Calculated properties

At the HSE06 on r²SCAN geometries level, an O atom (bonded to 3 Ga; 2.78 Å from the defect) at an O vacancy with one H 2.8 Å away (charge -1; as H on metal; the missing O was bonded to 2 Ga and 1 Zn; the metals nearest to the vacant site are Ga at 1.5 Å, Ga at 1.5 Å, Zn at 2.6 Å, Ga at 3.5 Å and Zn at 3.5 Å) in amorphous Ga-Zn-O with Ga:Zn = 2:1 (remark: such values missed their lab check; a learned potential made the glass; metals trap two of the electrons; the sign means little, as η is near 1) shows an oxygen-17 quadrupolar coupling C_Q of 5.14 MHz.
According to HSE06 ΔSCF on r²SCAN+rVV10 geometries, a C atom (in C5H7O2, which has no bond to the surface; bonded to O and 2 C; one of 2 alike) of reacted acetylacetone (enol) (split into C5H7O2 (with no bond to the surface) and H (on O)) on hydroxylated MgO(111) (13.1 bridging OH/nm²) (coverage 1.09 × 10¹⁴ cm⁻²) (remark: not checked against measurements; other products may be lower; less sure, as electrons probably drifted into a level that the hole pulls down) has a ΔBE of C 1s with respect to C bonded to O and 2 C in isolated acetylacetone (C-O 1.25 Å, C-C 1.43 to 1.50 Å) of -2.69 eV.
At the r2SCAN meta-GGA level, P-4m2 Si$_3$Ge with 3.8×10²⁰ Te atoms/cm³ occupying 3.12% of the Ge positions (ordered alloy, neutral dopants in a periodic supercell, undoped r2SCAN lattice parameters, without SOC) (remark: the same calculation in HSE06 missed its lab check; the mass is rough, as the band is strongly mixed; the sampled k-points may miss some valleys) shows an optical effective mass of electrons m*$_{opt}$ of 0.459 m_0 and a plasma energy E$_p$ without background dielectric screening of 1.50 eV.
According to r²SCAN+rVV10, antipolar o-Hf$_{0.5}$Zr$_{0.5}$O$_2$ (Pbca) with 6.25% Er cation substitution compensated by 1.56% vacancies on the O sublattice (coherent with the (111) plane of the polar phase at -2% biaxial strain, in its own most stable orientation, one SQS supercell (Hf$_{15}$Zr$_{15}$Er$_2$O$_{63}$)) has a cell volume normalised by the number of cation sites of 32.88 Å3 and an average in-plane normal stress, (σ$_1$ + σ$_2$)/2, tension positive of -8.0 GPa.
At the HSE06 on r²SCAN geometries level, an O atom (bonded to 3 In and 1 Ga; 3.84 Å from the defect) at interstitial H (charge -1; as a hydroxyl; nearest metals In at 2.7 Å, In at 2.8 Å, In at 2.8 Å, In at 3.0 Å and In at 3.0 Å) in a-In–Ga–Zn–O with cation ratio In:Ga:Zn = 10:1:1 (remark: such values missed their lab check; a learned potential made the glass; metals trap two of the electrons, and in HSE06 such forms are almost never as stable as charge +1; includes a lasting rearrangement of the glass) shows an oxygen-17 quadrupolar coupling C_Q of 3.16 MHz.
At the harmonic transition-state theory on optB88-vdW//rev-vdW-DF2 level, CO loss from adsorbed Rh(hfac)(CO)$_2$, Rh(hfac)(CO)$_2$* → Rh(hfac)(CO)* + CO*, on Rh(211) at an Al precoverage of 5.6 nm⁻² (1.78 nm² cell, hfac: hexafluoroacetylacetonate) (remark: the same calculation in rev-vdW-DF2 missed its lab check on clean surfaces' barriers; may be too fast, as any rise to the separated fragments isn't counted) shows a log10 of the fraction of gas-phase collisions with the surface that lead to reaction at 300 °C of 0.0.
According to r2SCAN meta-GGA, interstitial Ar ($\mathrm{Ar_{i}}$) diffusion in tantalum nitride (P-6m2, #187) (Ar substitutional on a N site by kick-out in the ground state, highest saddle of [001] migration, Ar coordinated by 3 N + 6 Ta) has a minimum Ar-N distance of 2.08 angstrom, a minimum Ar-Ta distance of 2.34 angstrom, a distance from Ar to the nearest ideal N lattice site of 1.70 angstrom and a jump length of Ar of 2.18 angstrom.
According to r²SCAN+rVV10, a gain peak (mostly the antisymmetric C-H stretch of CH3 bonded to N; the lower in wavenumber of 2 such) in the infrared difference spectrum (after less before, reacting groups only, field normal to the surface, 20 cm-1 line width) of the step C-H* + Hf(NMe2)4 → C-Hf(NMe2)3* + HNMe2 on diamond(111) with one C–H bond at each surface C atom (0.9 nm² surface cell) (remark: the product may have lower forms) has a harmonic vibrational wavenumber ν̃ of 2967 cm^-1.
According to r²SCAN-D4/SMD//B3LYP-D4, the Ti-N bond-breaking reaction in wet etching of an oxidized titanium nitride surface (modeled as the cluster Ti(OH)$_3$-NHTi(OH)$_3$) by aqueous HBr (pathway with the new ligand coordinating to the metal first, 3 additional explicit waters, preformed etchant complex at 1 mol/L) (remark: this method missed its lab check; the change with temperature is unreliable; rough, as its top isn't a saddle; the metal has fewer neighbors than in many solids, so may react far more easily than its film; the metal may hold too few waters; ωB97M-V's barriers on metals are below measured ones; forms with a further bridge, which can be much lower, were left out) has a decadic logarithm of the Eyring–Polanyi rate per bond in s⁻¹ at 80 °C with the pre-formed etchant complex at 1 mol dm⁻³ of 8.7.
According to G0W0@ωB97X-D3(BJ)//ωB97X-D3(BJ), gaseous SiCl2(NMe3) (name: dichloro(trimethylamine)silicon) has a vertical ionization energy from occupied level 7 (counted from the HOMO, degenerate levels as one) of 12.8 eV, a vertical ionization energy from occupied level 8 (counted from the HOMO, degenerate levels as one) of 14.1 eV, a vertical ionization energy from occupied level 9 (counted from the HOMO, degenerate levels as one) of 14.4 eV, a vertical ionization energy from occupied level 10 (counted from the HOMO, degenerate levels as one) of 15.3 eV, a vertical ionization energy from occupied level 11 (counted from the HOMO, degenerate levels as one) of 15.5 eV and a vertical ionization energy from occupied level 12 (counted from the HOMO, degenerate levels as one) of 17.2 eV.
At the RPBE on rescaled r²SCAN geometries level, a free-standing 1.39 nm thick (0001) film of Ti (P63/mmc) (6 atomic layers) (remark: not checked against measurements) shows an excess energy with respect to bulk at 0 K of 0.285 eV/atom and an excess energy normalized by the nominal surface area at 0 K of 1.80 J/m2.
At the r²SCAN+rVV10//rev-vdW-DF2 level, the surface reaction AlH(CH$_3$)$_2$Cl(ads) + NiCl(ads) → Al(CH$_3$)$_2$Cl(ads) + NiHCl(ads) on Al-terminated Ni$_2$Al$_3$(10-11) (remark: this method puts whole depositions too far uphill) shows a reaction energy at infinite separation of the adsorbed species of -0.09 eV.
At the TASK on r²SCAN geometries level, GaSb (space group F-43m) doped with 5.5×10²⁰ cm⁻³ Sn occupying 3.12% of the Ga sublattice (without spin-orbit coupling, r2SCAN+rVV10 cell size and shape kept as before doping, periodically spaced neutral dopants) (remark: not checked against measurements) shows a band velocity at E$_F$ normalised to the undoped value after correction for band folding by the dopant array of 0.96, a spectral weight of the band crossing E$_F$ after unfolding of 82 %, a site-projected band weight on Sn (Fermi surface) of 6.8 % and a pre-doping band weight on the replaced atom at E$_F$ of 1.5 %.
At the PBEsol on HSE06 geometries level, Sc on Hf's site next to interstitial Li in monoclinic HfO2 (P21/c) (charge +1, spin 1/2, about C1 symmetry, nucleus: Hf with 7 O at 2.03 to 2.27 Å, 2.27 Å from the atom with the most spin) (remark: the isotropic part lacks core polarization) shows an isotropic hyperfine coupling constant of ¹⁷⁷Hf of -9.13 MHz and an axial part (A∥ − A$_{iso}$)/2 of the ¹⁷⁷Hf hyperfine tensor of -0.20 MHz.
At the HSE06 on r²SCAN geometries level, an In atom (with a share of the trapped electrons; neighbours O at 2.16, 2.23, 2.25, 2.37 and 2.56 Å; nearest metal Zn at 2.91 Å; 3.02 Å from the defect) at interstitial H (charge -1; as a hydroxyl; nearest metals In at 2.4 Å, In at 2.5 Å, Zn at 2.6 Å, Zn at 2.8 Å and In at 3.0 Å) in amorphous In-Zn oxide (In:Zn = 1:3) (remark: such values missed their lab check, which had only other elements; a learned potential made the glass; it may ionize in a larger cell; metals trap two of the electrons, and in HSE06 such forms are almost never as stable as charge +1) shows a ¹¹⁵In NQCC (C_Q) of 133 MHz and an electric field gradient asymmetry parameter of 0.19.
At the DD-r²SCAN level, the $\mathrm{Nb_{Sn}}$-$\mathrm{In_{Sn}}$ associate in tetragonal rutile tin dioxide (ground-state structure at each charge state q) (remark: not checked against measurements) shows a lowest principal elastic dipole moment at charge 0 (positive sign: defect expands the lattice) of 2.5 eV, an intermediate principal elastic dipole component, charge 0 (sign convention: positive = expansive) of 2.6 eV and a largest eigenvalue of the defect force-dipole tensor at charge 0 (positive when the defect expands the lattice) of 4.1 eV.
At the HISS level, a $\mathrm{Vac_{Zn}}$ center in zinc telluride (spin magnetic moments of 0 and 1 μB in charge states 0 and -1, respectively) (remark: the spin is unsure; such values missed their lab check) shows an E$_{em}$ for electron capture at q = 0 (vertical, if radiative) of 0.57 eV and a vertical absorption energy for exciting a valence band electron to the defect at charge 0 of 2.07 eV.
At the ωB97M-V//r²SCAN+rVV10 level, the reaction YCl3(PEt3)* + 3 H* (on O) → Y vacancy holding 3 H + YCl3(PEt3)(g) at a top Y atom (originally bonded to 5 O) on bare bixbyite Y2O3(111) (1.94 nm² cell) (remark: not checked against measurements; a state may be metastable) shows a desorption energy (E$_{des}$) of the etch product of 7.19 eV.
According to CCSD(T)//ωB97X-D3(BJ), the gas-phase dissociative ionization e⁻ + MoOCl(OiPr) → MoCl(OiPr)⁺ + O + 2 e⁻ (remark: not checked against measurements; some of this molecule's thresholds have a large triples correction) has a reaction threshold energy from thermochemistry at 0 K of 14.01 eV.
At the r2SCAN meta-GGA level, a Ga atom (bonded to 4 O; 3.69 Å from the defect) at interstitial H (charge -1; as a hydroxyl; nearest metals Ga at 2.5 Å, Ga at 2.5 Å, Ga at 2.8 Å, Ga at 2.9 Å and Ga at 3.1 Å) in Ga$_2$O$_3$ in the amorphous state (remark: such values missed their lab check; a learned potential made the glass; metals trap two of the electrons; the sign means little, as η is near 1) shows a ⁷¹Ga C_Q of 7.1 MHz and an electric field gradient asymmetry parameter of 0.97.
According to PBE0-D3(BJ) on r²SCAN+rVV10 geometries, the reaction B-O + H2 → B-H + H-O of one molecule with one B-O bond in borosilicate glass with four B to 15 Si (modelled as Si30B8O72) (at one 1.37 Å bond picked as typical, with the attacked B bonded to 3 O, and the leaving O to 1 B and 1 Si at an angle of 118° to the bond) (remark: the same calculation in r2SCAN+rVV10 missed its lab check on reaction energies; the glass is a bond-switching model; the attacked bond doesn't fully break) has a reaction energy ΔE referenced to the isolated molecule and the bare glass, negative if favorable of 0.91 eV.
According to HISS + transition-state theory with a kT/h prefactor, a two-Si-backed N dangling-bond trap near Si$_3$N$_4$ on polar-face Al$_{0.25}$Ga$_{0.75}$N (2.7 Å into the amorphous Si3N4 from interface 1, the metal face, (0001), of Al0.25Ga0.75N against Si3N4, total charge +1, reaction: among the atoms of N-H + H on an anion, a step that breaks Al-H, N-H and N-H and forms H-H and N-H) (remark: one path at one site in one model; a more direct path may be much lower; not checked against measurements) has a decadic logarithm of the forward rate constant in 1/s, corrected for zero-point energy, at 125 °C of -17.7, a decadic logarithm of the forward rate constant in 1/s, corrected for zero-point energy, at 400 °C of -5.0, a common logarithm of the zero-point-corrected back-reaction rate in s⁻¹ at 125 °C of -17.6 and a common logarithm of the zero-point-corrected back-reaction rate in s⁻¹ at 400 °C of -4.9.
At the HSE06 on r²SCAN geometries level, an In atom (bonded to 6 O at 2.08 to 2.40 Å) in amorphous In-Zn-O with In:Zn = 2:1 (undefected host, quenched structure no. 3) (remark: such values missed their lab check, which had only other elements; a learned potential made the glass) shows a ¹¹⁵In NQCC (C_Q) of -144 MHz.
According to r²SCAN-D4/SMD//B3LYP-D4, the aqueous oxidation of the Si-Si bond of SiH2(SiH3)-SiH3 (a cluster model of silicon) by HO2⁻ (2 further explicit waters, etchant at 1 mol/L, an alternative to the lowest path found, multistep oxidation) (remark: this method missed its lab check) has a ΔG‡ at 25 °C (maximum rise in G from the reactants or any prior minimum) of 30.0 kJ/mol.
According to r²SCAN-D4//ωB97X-D3(BJ), the gas-phase ligand-exchange reaction CuI + TiCl$_4$ → CuCl + TiCl$_3$I (remark: not checked against measurements) has a heat of reaction ΔH at 298 K of 52.4 kJ/mol.
According to DD-r²SCAN + one-dimensional multiphonon theory with HSE06 coupling, a $\mathrm{Y_{Si}}$ center in 4H-silicon carbide (Si(k) site, total magnetization 1 μ_B (q = 0) and 0 μ_B (q = -1)) (remark: from an extrapolated curve; other routes probably dominate; such values missed their lab check badly, and real capture can be far faster) has a direct non-radiative multiphonon capture cross-section for holes at 300 K, defect initially in charge state -1 of 2.2e-15 cm².
According to r²SCAN+rVV10, the reaction Al-O + NH3 → Al-NH2 + H-O of one molecule with one Al-O bond in Al$_3$O$_3$N in the amorphous state (at one 1.98 Å bond picked as typical, with the attacked Al bonded to 3 O and 2 N, and the leaving O to 3 Al at angles of 88° and 123° to the bond, at the transition state) (remark: a learned potential made the glass; other bonds change too) has a partial charge of the attacked aluminum from Bader analysis of 2.46 e, a Bader effective charge of the departing O atom of -1.60 e, a Bader charge of the molecule-derived N of -1.68 e and a Bader charge q(H) of the transferred atom of 0.58 e.
According to ωB97X-D3(BJ), the reactant complex of the gas-phase protolysis MoHCp2F + HF → MoCp2F2 + H2 (singlet state) has a Mo–H distance (bond broken in the reaction) of 1.66 angstrom, a Mayer bond order of the reaction's scissile Mo–H bond of 0.83, a H–F distance (bond broken in the reaction) of 0.97 angstrom, a Mayer bond order of the reaction's scissile H–F bond of 0.84, a r(Mo–F) for the bond made in the reaction of 3.54 angstrom and a Mayer bond order for the molybdenum–fluorine bond established in the course of the reaction of 0.04.
At the rev-vdW-DF2 level, SiBrI3 adsorbed on Mo/Si-terminated tetragonal MoSi2(110) shows a minimum Si(ads)-Si(surf) bond distance of 2.61 angstrom, a nearest surface Mo distance from adsorbate I of 2.82 angstrom, a Br-Si bond length of the adsorbed species of 2.32 angstrom and a longest silicon-iodine bond length in the adsorbate of 2.74 angstrom.
At the harmonic transition-state theory on r²SCAN+rVV10//rev-vdW-DF2 level, the reaction Co(acac)2* → Co(acac)* + acac* on Co/Si-terminated CoSi(100) precovered with 10.2 H per nm² (1.56 nm² cell, acac: acetylacetonate) (remark: the same calculation in rev-vdW-DF2 missed its lab check on clean surfaces' barriers; the energy of spin polarization is rev-vdW-DF2's; DFT didn't follow the whole path; the slab's lower magnetic state isn't used; may be too fast, as any rise to the separated fragments isn't counted; may be off by tenths of an eV, from the treatment of spin; may be bound too weakly, as this method favours another spin) shows a 200 °C forward rate constant, log10(k/s⁻¹) of -4.7, a 300 °C forward rate constant, log10(k/s⁻¹) of -1.3 and a 400 °C forward rate constant, log10(k/s⁻¹) of 1.0.
At the HSE06 on r²SCAN geometries level, a Ga atom (bonded to 4 O; 2.90 Å from the defect) at an O vacancy holding one H (charge -1; as H on metal; the missing O was bonded to 2 Ga and 1 Zn; nearest metals Zn at 1.6 Å, Ga at 1.7 Å, Ga at 1.9 Å, Ga at 3.2 Å and Ga at 3.2 Å) in a-In–Ga–Zn–O with cation ratio In:Ga:Zn = 1:4:1 (remark: such values missed their lab check; a learned potential made the glass; metals trap two of the electrons, and in HSE06 such forms are almost never as stable as charge +1) shows a ⁷¹Ga C_Q of -23.5 MHz.
At the DLPNO-CCSD(T)/CBS//B3LYP-D4 plus ωB97M-V/SMD solvation level, the aqueous cleavage of the Ge-Si bond of GeH2F-SiH3 (a cluster model of SiGe) by HF2⁻ (3 further explicit waters, etchant at 1 mol/L, associative path) (remark: this method missed its lab check; rough, as its top isn't a saddle; ωB97M-V's barriers for Ge and SiGe are far above those from measured etch rates) shows a ΔG‡ at 25 °C (maximum rise in G from the reactants or any prior minimum) of 162.9 kJ/mol and a common logarithm of the transition-state theory (TST) rate per bond per second in 1 molar etchant at 25 °C of -15.7.